Simulation summary

At the MS-PBEl level, Te on the Se site (Te_Se) (site 1 of 3) in monoclinic Cr₇Se₈ (C2/m, monoclinic) (1 in 16) shows a D(E) averaged from about 0.4 eV below to about 0.4 eV above EF of 0.484 states/eV per atom, a spin polarization ratio near the Fermi energy of 9.04 %, a total magnetic moment per cell of 7.591 Bohr magnetons and a maximum site-projected spin moment of 3.445 Bohr magnetons.

According to r²SCAN+rVV10, Ag on the Pt site (Ag_Pt) in hexagonal LaPtCu₄ (P6̄m2, hexagonal) (1 in 6) has a D(E) averaged from about 0.4 eV below to about 0.4 eV above EF of 0.470 states/eV per atom.

According to HSE06 hybrid DFT, Cd on the Ga site (Cd_Ga) in triclinic Ca₃Ag₃Ga (P1̄, triclinic) (1 in 4) has a D(E) averaged from about 0.4 eV below to about 0.4 eV above EF of 0.478 states/eV per atom.

According to vdW-DF-C09, rhombohedral AuBi₂As (R3m, rhombohedral) has a D(E) averaged from about 0.4 eV below to about 0.4 eV above EF of 0.427 states/eV per atom.

At the HISS level, tetragonal Ti₅Se₄ (I4/m, tetragonal) shows a D(E) averaged from about 0.4 eV below to about 0.4 eV above EF of 0.483 states/eV per atom.

At the r2SCAN meta-GGA level, a neutral N vacancy in TiMoN (P4/nmm) (24-atom cell) shows a D(E) averaged from about 0.4 eV below to about 0.4 eV above EF of 0.497 states/eV per atom.

At the GGA-PBEsol level, a neutral O vacancy defect (Vac_O) (next to 1 Ru) in rhombohedral Y₆RuO₁₂ (R3̄, rhombohedral) (38-atom cell) shows a D(E) averaged from about 0.4 eV below to about 0.4 eV above EF of 0.062 states/eV per atom, a spin polarization ratio near the Fermi energy of 7.97 %, a total magnetic moment per cell of 6 Bohr magnetons and a maximum site-projected spin moment of 1.707 Bohr magnetons.

At the HISS level, Hf on the Ti site (Hf_Ti) in cubic TiNi₄Cu (F4̄3m, cubic) (1 in 4) shows a D(E) averaged from about 0.4 eV below to about 0.4 eV above EF of 0.392 states/eV per atom.

According to SOGGA11, tetragonal Pd₉AgZn₂ (P4/mmm, tetragonal) has a D(E) averaged from about 0.4 eV below to about 0.4 eV above EF of 0.878 states/eV per atom.

At the GGA-PBEsol level, tetragonal Y₂Ir₃PdGa₄ (P4̄m2, tetragonal) shows a D(E) averaged from about 0.4 eV below to about 0.4 eV above EF of 0.540 states/eV per atom.

At the MS0 level, Y on the Ca site (Y_Ca) in cubic Ca₂PtAu (Fm3̄m, cubic) (1 in 16) shows a D(E) averaged from about 0.4 eV below to about 0.4 eV above EF of 0.463 states/eV per atom.

At the HSE06 hybrid DFT level, a neutral Ti-on-Sc antisite in ScTiPd2 (P4/mmm) (32-atom cell) shows a D(E) averaged from about 0.4 eV below to about 0.4 eV above EF of 0.728 states/eV per atom.